Simulation summary

- zinc-blende MgSe in F-43m: r2SCAN+rVV10 calculated E_g 3.31 eV; vs expt.: band gap 4.05 eV (zinc blende, 300 K)
- Cd3BeS4 in I-42m: HSE06 calculated E_g 2.75 eV
- Ti2Sn3O10 in Cmm2: HSE06 calculated E_g 3.65 eV
- ZrSe3 in P21/m: HSE06 calculated E_g 1.04 eV; vs expt.: optical gap 1.2 eV (ZrSe3 type, optical absorption)
- elpasolite Rb2NaYF6: r2SCAN calculated E_g 7.60 eV
- C6H2N2TeBr2 in P21/c: HSE06 calculated E_g 2.35 eV
- NaBeAsO4 in I-4: r2SCANh calculated E_g 6.29 eV
- Bi2TeS2 in R-3m: HSE06 calculated E_g 1.73 eV